With PBEsol, we obtain for Ti2Ni [I4/mmm] an enthalpy of formation of -0.31 eV/atom. In the lab, Ti2Ni (Fd-3m) shows a formation enthalpy of -20 kcal/mol (298 K).
Calculations on CoIrZrMg [#216] (+3% (110) biaxial strain, out-of-plane dimension fixed) with HSE12 yield a lowest ω_opt(Γ) (< 0 if imaginary) of 165.9 cm^-1.
With HSE06, we obtain for ZnCdSeTe [#156] a lowest ω_opt(Γ) (< 0 if imaginary) of 26.39 cm^-1.
With HSE06, we obtain for GaYGe2 [#123] a bulk modulus B_0 of 76 GPa.
With r2SCAN, we obtain for hawleyite (CdS) a lattice thermal conductivity (κ_xx + κ_yy + κ_zz)/3 at 300 K of 15.83 W/m-K and an average lattice thermal conductivity of the isotopically pure crystal at 300 K of 16.72 W/m-K. In the lab, CdS (hexagonal, P63mc) shows a thermal conductivity of 15.9 W/(m K) (single crystal, 298 K).
Calculations on Mg4STe3 [#31] with r2SCAN yield an average volume per atom of 30.6 Å³ per atom.
With HSE06, we obtain for Rh5Mg [#155] ((0001) in-plane biaxial strain of +1.2%) an average volume per atom of 14.0 Å³ per atom.
Calculations on zinc-blende MgSe [#216] with LDA (remark: doubtful: it includes the strain energy of another functional's geometry) yield a total energy with respect to the NiAs structure type of 72.61 meV per atom.
Calculations on GaInSeTe [#156] with r2SCAN+D3(BJ) yield a computed E_gap of 0.53 eV.
With HSE06, we obtain for CrPdFe2Ni2 [Imm2] (remark: not the ground state) an electronic DOS in a window of about ±0.4 eV centered on the Fermi energy of 0.305 states/eV per atom, a spin polarization near the Fermi level of -5.03 % and a largest single-site spin moment (m_max) of 3.783 Bohr magnetons.
Calculations on AgPtW6 [#200] (same cell size and shape as Nb6PtAg) with HSE12s+SOC yield a computed E_gap of 0.00 eV.
Calculations on NbV2Mo [F-43m] with PET-OMAD-S (machine-learned potential) yield an average volume per atom of 14.7 Å³ per atom.
With PBEsol, we obtain for Al2NP [R3m] (at 2.5 GPa) an average volume per atom of 14.6 Å³ per atom.
Calculations on Al3InSb2Bi2 [#42] with r2SCAN yield a m_h* (harmonic average over directions) of 0.078 mₑ, a highest Γ-point phonon frequency of the simulation cell of 314.6 cm^-1 and a mixing energy relative to In2SbBi and Al2SbBi in the P-4m2 structure of 3.881 meV per atom.
Calculations on Nb4WMo3 [P4/mmm] with r2SCAN yield a ρ(300 K) of 4.9 micro-ohm cm.
Calculations on PtZrSi2 [#166] with PBEsol yield a stiffness matrix element C13 of 123.3 GPa, a stiffness matrix element C33 of 168.5 GPa, a stiffness matrix element C44 of 72.18 GPa, a ħω_p (directional average) of 3.870 eV, a Drude plasma frequency for light polarized in the basal plane of 3.709 eV and a Drude ħω_p (c-axis component) of 4.173 eV.